## bare W(110), reaction WF5* → WF4* + F* (further dissociation; following WF6 → WF5* + F*; the grafted W is bonded to four W of the surface), 1.13 nm² cell
r2SCAN+rVV10 results
remark: not checked against measurements
reaction energy ΔE: -0.54 eV
energy of reaction to the product, lowest-energy site found: -0.69 eV

## the reaction cyclo[C(CH2CH2)CH(O)CHCHCHCH]* → cyclo[C(CHCH2)CH(O)CHCHCHCH]* + H* on Ru(10-15)
rev-vdW-DF2 results
remark: not checked against measurements
ΔE$_r$ (each adsorbed species calculated separately): -0.61 eV

## the reaction CNH2* → NH2* + C* on Mo(110)
RPBE//rev-vdW-DF2 results
remark: not checked against measurements
ΔE$_r$ (each adsorbed species calculated separately): -0.63 eV

## a-SiO$_2$ surface at a coverage of 4.1 Si-CH$_3$ nm⁻², etch step (*O)2Si(CH3)2 + H2O(g) → (*O)Si(CH3)2(OH) + *OH (H2O breaking the Si-O back bond), 1.45 nm² slab cell, reaction at the Si with starting bonds of 1.64 and 1.65 Å to O and 1.84 and 1.85 Å to C, of which the 1.64 Å one is cleaved
rev-vdW-DF2//r2SCAN+rVV10 results
remark: not checked against measurements; may include the release of crowding strain; one patch of a glass that a learned potential made; one site of one small amorphous model
ΔE$_{rxn}$ from isolated reactants to product: -0.38 eV